PBE predicts that NbAs₂ (niobium diarsenide) (space group I4/mmm) has a DOS near E_F (about ±0.2 eV) of 0.465 states/eV per atom and a Fermi velocity averaged over the Fermi surface of 8.107 10⁵ m/s.